Simulation summary

compound & space group & theory & theoretical bandgap [eV] \\
\hline
Zn$_6$InO$_8$ & Fm$\bar{3}$m & HSE & 0.00 \\